DFT results

PBE predicts that SiB4N5 [Cm] (no spin) has a calculated Eg of 3.2 eV.
PBE predicts that NiCrSi2 [P21] has a calculated Eg of 0.0 eV.